Crystal	Case	Functional	Remark	Result
β-Si₃N₄(0001) surface with 6.0 NH₂ and 6.0 NH groups per nm²	surface N atom (bonded to 2 H and Si, and to Al of the adsorbate; donating an H bond to N; level with the adsorbate-free surface's top heavy atom; one of 2 alike) beside the adsorbed product of the step N-AlEt2* + NH3 → N-AlEt(NH2)* + C2H6 (earlier: AlEt3 monomer binds at N-H and loses Et as C2H6), areal coverage of 0.67 per square nanometer	r2SCAN on r2SCAN+rVV10 geometries	the product may have lower forms	Bader charge of N (ground state) -1.66 e; Bader charge of N (with the core hole, counting its charge) -1.47 e; range of the initial-state N 1s shifts over the like atoms (highest less lowest) 0.21 eV
bare (-111) surface of monoclinic HfO₂	N atom (in C6H18HfN3; bonded to 2 C and Hf) of the adsorbed product of the step Hf(NMe2)4 → Hf(NMe2)3* + NMe2*, areal coverage of 0.76 per square nanometer	r2SCAN on r2SCAN+rVV10 geometries	the product may have lower forms	Bader charge of N (ground state) -1.30 e; Bader charge of N (with the core hole, counting its charge) -1.20 e; adsorbate's gain of Bader electrons with the core hole (which overstates the charge transfer) 0.23
bare anatase-phase TiO₂ (101) substrate	N atom (in C6H18HfN3; bonded to 2 C and Hf, and to Ti of the surface; one of 2 alike) of the adsorbed product of the step Hf(NMe2)4 → Hf(NMe2)3* + NMe2*, areal coverage of 0.86 per square nanometer	r2SCAN on r2SCAN+rVV10 geometries	the product may have lower forms	Bader charge of N (ground state) -1.28 e; Bader charge of N (with the core hole, counting its charge) -1.21 e; adsorbate's gain of Bader electrons with the core hole (which overstates the charge transfer) 0.29
(0001)-oriented wurtzite-phase ZnO, surface-hydroxylated to 5.6 bridging OH groups/nm²	N atom (bonded to 2 H and C, and to Zn of the surface; donating 2 H bonds to O) of intact adsorbed aniline, areal coverage of 0.92 per square nanometer	r2SCAN on r2SCAN+rVV10 geometries	the slab has an unscreened polarization field; a bond of the surface opens	Bader charge of N (ground state) -1.37 e; Bader charge of N (with the core hole, counting its charge) -1.33 e; adsorbate's gain of Bader electrons with the core hole (which overstates the charge transfer) 0.23
gallium(III) nitride	Ge_Ga-O_N, charge state 0	r²SCAN	-	Bader charge of N (mean over 4 atoms 3.2 Å from the defect's centre) -1.61 e; Bader charge of N (mean over 2 atoms 3.5 Å from the defect's centre) -1.61 e; Bader charge of N (mean over 2 atoms 3.7 Å from the defect's centre) -1.60 e; Bader charge of Ga (mean over 3 atoms 4.2 Å from the defect's centre) 1.62 e
gaseous trimethylamine (NMe3)	N atom (bonded to 3 C), isolated molecular species	r2SCAN on r2SCAN+rVV10 geometries	-	Bader charge of N (ground state) -1.12 e; Bader charge of N (with the core hole, counting its charge) -1.13 e
clean (10-10) surface of AlN	surface N atom (bonded to 3 Al, and to Si of the adsorbate; 0.2 Å above the adsorbate-free surface's top heavy atom) beside the adsorbed product of the step SiMe3(NMe2) → SiMe3* + NMe2*, areal coverage of 1.08 per square nanometer	r2SCAN on r2SCAN+rVV10 geometries	the product may have lower forms	Bader charge of N (ground state) -2.38 e; Bader charge of N (with the core hole, counting its charge) -1.78 e
adsorbate-free Mo(110)	N atom (bonded to 2 C and Si, and to Mo of the surface) of intact adsorbed SiMe3(NEt2), areal coverage of 0.89 per square nanometer	r2SCAN on r2SCAN+rVV10 geometries	-	Bader charge of N (ground state) -1.44 e; Bader charge of N (with the core hole, counting its charge) -1.30 e; adsorbate's gain of Bader electrons with the core hole (which overstates the charge transfer) 0.43